First-principles data

Crystal & Space group & Case & Theory & Remark & Result \\
\hline
BeAl$_2$Te$_3$Se & #1 & uniaxial strain ε = -1.5% along [100] & r²SCAN & without LO-TO splitting & highest-frequency Γ mode without LO–TO splitting 460 cm⁻¹ \\
Ta$_3$Al$_5$ & #65 & - & GAM & - & density of electronic states g(E) within roughly 0.2 eV on either side of the Fermi level 0.493 states/eV per atom; G$_H$ 84.54 GPa; Young's modulus (Voigt–Reuss–Hill average) 215.5 GPa; Poisson's ratio ν$_H$ in the Hill approximation 0.275; v$_L$ (polycrystal) 5.570 km/s; polycrystalline shear wave velocity 3.104 km/s \\
Ag$_2$ZnCl$_4$ & #82 & - & PBEsol & - & mean high-frequency relative permittivity 3.592; directionally averaged long-wavelength refractive index 1.895; Δn (n$_e$ − n$_o$) -0.028 \\
Ca$_2$GeSiN$_4$ & #82 & - & PBEsol on HSE06 bands with spin–orbit coupling & - & electron mobility averaged over all directions at 300 K 118.1 cm²/(V s); basal-plane electron mobility at 300 K 126.8 cm²/(V s); c-axis electron mobility at 300 K 100.8 cm²/(V s) \\
ordered Pt$_2$Ge$_{0.5}$Si$_{0.5}$ & #123 & - & PBEsol & - & softest optical mode frequency at q = 0 (negative if unstable) 76.17 cm⁻¹ \\
Zr$_5$Al & #65 & - & MS-PBEl & - & formation energy -0.2 eV per atom \\
Ti4InGeN2 & P-6m2 & - & PET-OMat-S (machine-learned potential) & without LO-TO splitting & highest-frequency Γ mode without LO–TO splitting 574 cm⁻¹ \\
AlTl2LiCl6 & No. 225 & - & HSE06+BSE & - & binding energy E$_{bind}$ of the lowest momentum-direct exciton 0.510 eV; n$_{BSE}$(589 nm) 2.133 \\
CuAgN$_2$C$_2$O$_2$ & #12 & - & RPA@r²SCAN & - & formation energy 0.4 eV per atom \\
Mg$_2$Cd$_4$Se$_3$STe$_2$ & #1 & - & PBEsol & - & electron band mass 0.11 m_0 \\
FeAuF6 & R-3 & -1.6% biaxial strain in the (10-10) plane & r²SCAN & - & softest optical mode frequency at q = 0 (negative if unstable) 121.9 cm⁻¹ \\
ErPdCu$_4$ & #216 & - & mBEEF & - & density of electronic states g(E) within roughly 0.2 eV on either side of the Fermi level 1.653 states/eV per atom; spin polarization near the Fermi level -68.64 %; largest on-site spin moment 2.463 Bohr magnetons \\
RbPbSbBr$_5$Cl & #1 & - & r²SCAN & - & max. Γ phonon freq. (computed cell) 200.1 cm⁻¹; E$_{mix}$ (ref. RbPbSbCl$_6$ and RbPbSbBr$_6$, both P312) -0.474 meV per atom \\
Ga$_4$AlBN$_6$ & #146 & at a pressure of 4 GPa & PBEsol & without LO-TO splitting & highest-frequency Γ mode without LO–TO splitting 799 cm⁻¹ \\
ScGaAl$_2$N$_4$ & #99 & - & MS0 & - & V/N 9 A^3/atom \\
Cs$_2$ZnF$_4$ & #139 & - & HSEsol+SOC & - & calculated band-gap energy 6.9 eV \\